First-principles data

1. Al3AsBP3 in Pmm2: DFT (r2SCAN) average volume per atom 18.8 Å^3/atom
2. AsCsF6K in P3m1: SevenNet-0 (machine-learned potential) (remark: without LO-TO splitting) ω_max(Γ) 441 cm^-1
3. Al3GaIn2Sb6 in P31m: DFT (r2SCAN) average volume per atom 31.1 Å^3/atom
4. BiGe2InTe5 in Cm: rSCAN (remark: doubtful: it includes the strain energy of another functional's geometry) ΔEf -0.13 eV atom⁻¹
5. Cd6SSe4Te in P3m1: PET-MAD-S 1.6 (machine-learned potential) average volume per atom 29.2 Å^3/atom
6. LiCdBO3 in P-1: DFT (r2SCAN) calculated min. direct gap 3.142 eV
7. C2ScTa in R3m: DFT (PBEsol) (remark: without LO-TO splitting) ω_max(Γ) 676 cm^-1
8. Cd3Mg3S2Se4 in P-3m1: DFT (r2SCAN) (remark: without LO-TO splitting) ω_max(Γ) 325 cm^-1
9. ordered Sc0.5Al0.25Ga0.25N in C2/m, +2.4% biaxial strain in the (001) plane: DFT (r2SCAN) cell length a 10.26 angstrom, b 3.149 angstrom, c-axis length 5.258 angstrom, crystal density 4.851 g/cm³, average nearest-neighbor distance 2.080 angstrom, minimum distance from N to its nearest neighbors 2.030 angstrom
10. Li3S4Sb in P-43m, +1% biaxial strain in the (001) plane: DFT (r2SCAN) minimum optical phonon frequency ω_min at the Γ point (imaginary modes negative) 125.1 cm^-1, relative permittivity εr (electronic contribution, averaged over directions) 4.148, long-wavelength refractive index n∞ averaged over polarisation directions 2.037
11. Ag2BaBr8 in I422, +2% uniaxial strain along [110]: DFT (PBEsol) cell length a 7.678 angstrom, c-axis length 11.73 angstrom, crystal density 4.768 g/cm³, average nearest-neighbor distance 2.582 angstrom, minimum distance from Ag to its nearest neighbors 2.511 angstrom, maximum first-shell bond length around silver 2.525 angstrom
12. Be3MgS3Se in P3m1: DFT (PBEsol) θD^el 474.5 K
13. ordered Sc0.6In0.4N in Immm: PET-OMAD-S (machine-learned potential) (remark: without LO-TO splitting) ω_max(Γ) 601 cm^-1
14. SrPdAuSi2 in I-4m2, -1.2% uniaxial strain along [110]: DFT (r2SCAN) average volume per atom 19.0 Å^3/atom
15. H2K2S in C2/c: DFT (PBEsol) (remark: doubtful: two programs disagree under PBEsol) directional harmonic mean hole mass ⟨1/mh*⟩⁻¹ 3.085 m_e
16. ordered Ba0.25Sr0.5Ca0.25Se in P2/m, -3% uniaxial strain along [100], other dimensions held: DFT (r2SCAN) σ_uniaxial (tensile > 0) -2.588 GPa
17. alpha-quartz O2Si: DFT (PBEsol) minimum optical phonon frequency ω_min at the Γ point (imaginary modes negative) 119.5 cm^-1, lattice thermal conductivity at 300 K, averaged over x, y and z 5.184 W/(m K), κL perpendicular to c at 300 K 4.067 W/(m K), lattice thermal conductivity parallel to c (300 K) 7.416 W/(m K), Tr(κL)/3 at 300 K with zero isotopic mass variance 5.194 W/(m K) [observed: thermal conductivity = 7.6 W/(m K) (quartz, 293 K), thermal conductivity = 6.69 W/(m K) (quartz, single crystal, in the basal plane, 273 to 290 K), thermal conductivity = 12 W/(m K) (quartz, along c, 323 K)]
18. wurtzite SeZn in P63mc, -1.5% biaxial strain in the (10-10) plane: DFT (PBEsol) static dielectric constant κ 9.8 [observed: unstrained SeZn (F-43m): static permittivity = 9.2 (300 K)]
19. O6Si2Ti in C2: DFT (PBEsol) θD^el 408.3 K
20. NiRuY2 in P4/mmm: MACE-MPA-0 (machine-learned potential) elastic tensor component C44 39.03 GPa, ν_VRH 0.294, aggregate compressional wave velocity VP 4.585 km/s, transverse elastic wave velocity in the polycrystal 2.477 km/s, θD^el 304.2 K
21. BiSb3In4O12 in Pm: DFT (r2SCAN) maximum zone-centre phonon frequency ω_max of the modelled cell 594.3 cm^-1, ΔE_mix vs. Pnma BiInO3 and Pnma SbInO3 3.649 meV/atom
22. Al8Sc3Y in P3m1: DFT (r2SCAN) density of states N(E) averaged over approximately EF ± 0.4 eV 0.547 states/eV per atom
23. HfNbRuZn in I4/mmm: r²SCAN+SOC density of states N(E) averaged over approximately EF ± 0.4 eV 0.745 states/eV per atom, ΔE_mix vs. P4/mmm Hf2RuZn and P4/mmm Nb2RuZn 50.99 meV/atom
24. Co5Pt in Cmmm: SevenNet-0 (machine-learned potential) (remark: without LO-TO splitting) ω_max(Γ) 219 cm^-1